Computed values

rev-vdW-DF2 gives the band of the antisymmetric N-C stretch of CH3 bonded to N (3 modes per cell) at the reacting site after the step Zn-O-H* + Hf(NMe2)4 → Zn-O-Hf(NMe2)3* + HNMe2 (earlier: ZnMe2 binds at O-H and loses Me as CH4, then H2O replaces the grafted group's Me with OH, releasing CH4) on α-cristobalite SiO2(101) surface with 4.9 single silanol groups per nm² (simulation cell of 1.6 nm²) (remark: such values missed their lab check in r2SCAN+rVV10; the product may have lower forms) a harmonic band position averaged over modes with intensities as weights of 1143 cm⁻¹.